Calculated properties

Task: estimate the OFR2 result for Cd1 Ga1 Zr4 (I422) (-2% strain applied along the [110] axis).
Answer: electronic DOS in a window of about ±0.2 eV centered on the Fermi energy 1.247 states/eV per atom

Q: What does GFN1-xTB (tight binding) give for Mo3S3Se2Te (P3m1) (remark: doubtful: it relaxed to a cell whose proportions differ from the given one's by over 8%)?
A: The calculated electronic band gap is 0.00 eV.

Task: estimate the r²SCAN result for TiAl3-type Pd3In (I4/mmm).
Answer: volume 16.0 A^3/atom

Q: What does OFR2 give for Rb2Cu2SeTe (P-6m2)?
A: The volume is 27.7 A^3/atom.

Q: What does rVV10 give for H1 I1 Te1 Ti1 (R3m)?
A: The bulk modulus is 38 GPa.

Task: estimate the r²SCAN result for Al1 O2 Tl1 (P63/mmc).
Answer: enthalpy of formation -2.15 eV/atom

Task: estimate the GGA-PBEsol result for SrCu2O2 (I41/amd) (-1% uniaxial strain along [001]) (remark: without LO-TO splitting).
Answer: highest optical phonon frequency at Γ 621 cm-1

Task: estimate the r2SCAN+D4 result for Ba1 Li2 S4 Si1 (I-42m).
Answer: volume 21.7 A^3/atom

Q: What does HISS give for As2 Be1 Cs2 K2 (R-3m)?
A: The bulk modulus is 15 GPa.

Task: estimate the MACE-MPA-0+D3(BJ) (machine-learned potential) result for Al4Se4BrClI2 (P1).
Answer: minimum optical phonon frequency ω_min at the Γ point (imaginary modes negative) 37.71 cm-1

Task: estimate the DFT-LDA result for NaLi2MoF6 (R-3).
Answer: maximum spin magnetic moment on a single atom 2.490 μ_B

Task: estimate the HSE result for Ca2YMg3 (P4/mmm).
Answer: electronic DOS in a window of about ±0.2 eV centered on the Fermi energy 0.768 states/eV per atom

Task: estimate the LAK result for Mo2 Si4 Ta1 Ti1 (Pmm2) (uniaxial strain ∥ [010]: +3%, transverse dimensions constant).
Answer: electronic DOS in a window of about ±0.2 eV centered on the Fermi energy 0.415 states/eV per atom

Q: What does GFN1-xTB (tight binding) give for Ga3AlSbP3 (Pm) (remark: without LO-TO splitting)?
A: The highest optical phonon frequency at Γ is 361 cm-1.

Q: What does DFT-LDA give for Zr5Ru3 (P4/mmm)?
A: The volume is 17.7 A^3/atom.

Q: What does r²SCAN give for Cu2 Ga1 Ti1 (P63/mmc)?
A: The calculated electronic band gap is 0.00 eV.

Q: What does vdW-DF2 give for Ag1 Ga1 Sc1 Sn1 (Pmmm)?
A: The minimum optical phonon frequency ω_min at the Γ point (imaginary modes negative) is 41.47 cm-1.

Task: estimate the HSE06+D3 result for As1 I1 Te1 (P3m1).
Answer: calculated electronic band gap 1.46 eV

Q: What does HSE give for Cu4As (I4/m) (+1.2% uniaxial strain along [110])?
A: The volume is 12.9 A^3/atom.

Q: What does r²SCAN give for C1 N2 Ru2 Ti1 (I4/mmm)?
A: The density is 8.131 g cm⁻³, the mean nearest-neighbour distance is 2.074 Å, the a-axis length is 3.064 Å, the unit-cell parameter c is 12.62 Å and the mean bond length between the Ru site and its 6 nearest neighbours is 2.139 Å.

Task: estimate the optPBE-vdW result for Nb4SiGe3Se4 (I-42m).
Answer: electronic DOS in a window of about ±0.4 eV centered on the Fermi energy 0.476 states/eV per atom

Q: What does rVV10 give for HfV2S3Se3 (P3m1)?
A: The bulk modulus is 39 GPa.

Task: estimate the PET-OMAD-S (machine-learned potential) result for Ag1 As1 Cs2 (Cmcm) ((001) biaxial strain, ε = +1.5%).
Answer: volume 35.6 A^3/atom

Q: What does rVV10 give for I4 In1 Y1 (C2/m)?
A: The volume is 42.6 A^3/atom.